DFT results

crystal	space group	case	theory	ionization potential (IP) [eV]
Al$_{2}$PBr	-	2D sheet	r²SCAN	5.0
HfTiO$_{4}$	I$\bar{4}$m2	(100) surface, 9.7 Å film	HSE06	7.4